DFT results

Calculations on ScBiO4 (Cmmm) (at 2 GPa) with GLLB-SC yield a theoretical smallest direct gap of 2.249 eV.